DFT results

| crystal | space group | system | method | remark | result |
|---|---|---|---|---|---|
| monoclinic BaN3W | C2/m, #12 | - | r2SCAN | - | volume 16.9 Å³ per atom |
| trigonal Co2IrTi3(10-10) surface | P-3m1, #164 | 3.7 Å thick film | vdW-DF-cx | doubtful: it includes the strain energy of another functional's geometry | surface energy 2.76 J/m² |
| orthorhombic BaN3V(100) surface | Cmcm, #63 | 8.5 Å thick film | PBEsol | doubtful: the cells may differ in a second way, such as a distortion that only some of them made, so their differences needn't come from the stated change | work function 3.55 eV |
| monoclinic Ga2PtRh3 | P2/m, #10 | neutral gallium antisite on the platinum site (Ga_Pt), 24 atoms per supercell | PBEsol | - | density of states within about 0.4 eV of the Fermi level 0.642 states/eV per atom |
| monoclinic Fe3Pt4Ti2 | C2/m, #12 | - | EAM (force field) | without LO-TO splitting | top optical phonon 277 cm⁻¹ |
| cubic La2O3 | Ia-3 | Sr substituting for La (site 1 of 2), 1 in 16 | HSE06 | doubtful: it includes the strain energy of another functional's geometry | substitution energy 4.95 eV |
| TiNbO4 | Cm | neutral Nb vacancy (site 2 of 3), 36-atom cell | r2SCAN | - | density of states within about 0.4 eV of the Fermi level 0.343 states/eV per atom |
| rhombohedral AlCo3Y2 | R-3m, #166 | - | PBEsol | - | volume 15.3 Å³ per atom |
| tetragonal IrTi2(100) surface | I4/mmm, #139 | 4.6 Å thick film | PET-OMat-S (machine-learned potential) | - | surface energy 2.58 J/m² |
| tetragonal AlHf5Pb2(101) surface | I4/mcm, #140 | 12.3 Å thick film | r2SCAN | - | surface energy 1.64 J/m² |
| tetragonal Al5RhW2 | P4/mmm, #123 | neutral aluminum antisite on the rhodium site (Al_Rh), 32 atoms per supercell | SCAN | - | density of states within about 0.4 eV of the Fermi level 0.464 states/eV per atom |
| tetragonal AsBa8H4Sb3 | I4mm, #107 | - | PET-MAD-S 1.6 (machine-learned potential) | - | bulk modulus 32 GPa |
| monoclinic NbS8Sn3 | C2/m, #12 | - | r2SCAN+D3(BJ) | - | volume 22.5 Å³ per atom |
| rhombohedral C7Ta5V2 | R-3m, #166 | - | r2SCAN+SOC | - | density of states within about 0.4 eV of the Fermi level 0.369 states/eV per atom |
| orthorhombic Cu4Se5Te | Pmmn, #59 | neutral selenium vacancy defect (v_Se) (next to 4 Cu), 40 atoms per supercell | HSE06 | - | density of states within about 0.4 eV of the Fermi level 0.377 states/eV per atom |
| orthorhombic Ag2CdS4Sn | Pmn2_1, #31 | - | r2SCAN | - | lattice constant a 8.053 Å; lattice constant b 7.213 Å; lattice constant c 6.774 Å |
| AuCu | Pm-3m | (110) surface, 8.6 Å film | rev-vdW-DF2 | doubtful: it includes the strain energy of another functional's geometry | surface energy 1.31 J/m² |
| Hf6Sn2Zn | - | film with its surfaces parallel to the (10-10) planes, about 13 Å thick, orientation given in the ordered crystal's axes, with antimony in place of the outermost tin | HSE06 | - | theoretical band gap 0.00 eV |
| monoclinic Hg4MgSSe4 | Cm, #8 | - | PBEsol | - | volume 27.7 Å³ per atom |
| rhombohedral AuNi2PtSc4(11-20) surface | R-3m, #166 | 11.4 Å thick film | MVS | - | work function 3.57 eV |
| monoclinic Ge3NiPdRu2Si | Cm, #8 | - | GAM | - | density of states within about 0.4 eV of the Fermi level 0.384 states/eV per atom |
| monoclinic MoS6WZr | Cm, #8 | ultrathin sheet, 1 ML | LDA | - | electron affinity 6.08 eV |
| Hf3CuZn8 | Cm | - | PBEsol | - | density of states within about 0.4 eV of the Fermi level 0.605 states/eV per atom |
| trigonal CrI6LiRb2 | P-3m1, #164 | - | LDA | - | energy of formation -1.44 eV per atom |